DFT results

Q: What does PET-OMat-S (machine-learned potential) give for tetragonal HfCo2Al5 intermetallic (I4/mmm, no. 139)?
A: The ΔH_f is -0.50 eV/atom.

Task: estimate the r2SCAN+rVV10 result for La3In2Ga (P-3m1) (+0.8% biaxial strain in the (11-20) plane).
Answer: average volume per atom 29.4 Å3/atom

Task: estimate the MACE-MPA-0 (machine-learned potential) result for Ta4Fe3 (P6/mmm).
Answer: elastic modulus C44 69.82 GPa, Poisson's ratio (Hill) 0.326, longitudinal wave velocity of the polycrystalline aggregate 4.706 km/s, polycrystalline transverse sound velocity 2.390 km/s and Θ_D (elastic) 323.5 K

Task: estimate the r2SCAN+D3(BJ) result for C18H10Cl2O2Se2 (P-1) (at 2 GPa).
Answer: maximum first-shell Cl–neighbour separation r_max 1.734 Å and relative volume change -9.884 %

Q: What does rVV10 give for tetragonal C4H12F2CuN20 (P4nc, no. 104)?
A: The lowest optical-branch frequency at the BZ center (negative for an imaginary mode) is 46.30 cm-1.

Task: estimate the HSE06 result for ReFeRhGe (F-43m).
Answer: magnetic moment 1.01 μ_B/atom

Q: What does PBEsol give for KAgCl3 (C2/c) (remark: doubtful: two programs disagree under PBEsol)?
A: The R at 589 nm is 10.09 %.

Task: estimate the mTASK result for tetragonal YSc2Pd3 intermetallic (P4/mmm, no. 123).
Answer: calculated energy gap 0.00 eV

Q: What does OFR2 give for tetragonal Hf3Au intermetallic (P4/mmm, no. 123)?
A: The ΔH_f is -0.31 eV/atom.

Task: estimate the PBEsol+DMFT result for tetragonal Al2Co2RhIrTi2 (P-4m2, no. 115).
Answer: maximum dynamically screened moment of a d shell in the paramagnetic state 0.671 μ_B, maximum instantaneous local moment of a d shell 1.551 μ_B and effective mass enhancement 1.970

Q: What does PBEsol give for BaMgSbH (P4/nmm)?
A: The reciprocal of the direction-averaged inverse hole effective mass is 0.353 m₀, the Hill shear modulus is 24.15 GPa, the Hill-averaged Young's modulus is 58.77 GPa, the elastic modulus C11 is 86.01 GPa and the elastic modulus C12 is 16.47 GPa.

Task: estimate the PBEsol result for tetragonal MgIn2 intermetallic (I4/mmm, no. 139) (uniaxial strain ε = +4.5% along [110]).
Answer: lowest optical-branch frequency at the BZ center (negative for an imaginary mode) 40.42 cm-1

Q: What does HISS give for triclinic C26H26Br2N2Se3 (P-1, no. 2)?
A: The effective mass of electrons is 1.62 m₀.

Task: estimate the r2SCAN+D3(BJ) result for trigonal TiZr2Se3Te3 (P3m1, no. 156) (under 3 GPa pressure).
Answer: DOS within ~0.2 eV of E_F 0.266 states/eV per atom

Q: What does r2SCAN give for tetragonal CoNiAl2 intermetallic (P4/mmm, no. 123)?
A: The ΔH_f is -0.60 eV/atom.

Task: estimate the r2SCAN result for tetragonal ZnNbNO (P4/nmm, no. 129).
Answer: average volume per atom 11.0 Å3/atom